{"formula": "O at the Σ13 (431)[-111] symmetric tilt grain boundary in fcc Cu", "case": "1.02 solute atoms per nm²", "xc": "DFT (r2SCAN)", "remark": "this method missed its lab check", "strongest-binding-site segregation energy, relative to the most stable site in bulk Cu (negative if bound) [eV]": -1.21}